Crystal & Symmetry & Case & Theory & Remark & γ$_{surf}$ [J/m2] \\
\hline
GaZnAu$_4$Sc$_2$(10$\bar{1}$0) surface & #166 & thickness t = 4.0 Å & HSE06 hybrid DFT & doubtful: it includes the strain energy of another functional's geometry & 1.15 \\
Mn$_3$N(11$\bar{2}$0) surface & #187 & thickness t = 5.1 Å & PET-OMat-S (machine-learned potential) & - & 2.78 \\